Computed values

1. Cu2In (space group No. 63): DFT (r2SCAN) formation energy 0.01 eV per atom; vs measured: Cu2In (η, P63/mmc): formation enthalpy -24 kJ/mol
2. Li3NbSe2Te2 (space group No. 35): rSCAN (remark: doubtful: it includes the strain energy of another functional's geometry) formation energy -1.00 eV per atom
3. Hf2SnSTe3Se2 (space group No. 1): rVV10 formation energy -0.75 eV per atom
4. LaInS3 (space group No. 62): DFT-LDA formation energy -1.51 eV per atom
5. CuIn3Sb2S2 (space group No. 115): DFT (PBEsol) formation energy -0.21 eV per atom
6. BaLu2O4 (space group No. 63): hybrid DFT (HSE06) formation energy -3.35 eV per atom
7. AlInSSe2 (space group No. 9): r2SCAN+D3(BJ) formation energy -0.90 eV per atom
8. TiNbN2 (space group Pmm2): DFT-LDA (remark: doubtful: it includes the strain energy of another functional's geometry) formation energy -1.92 eV per atom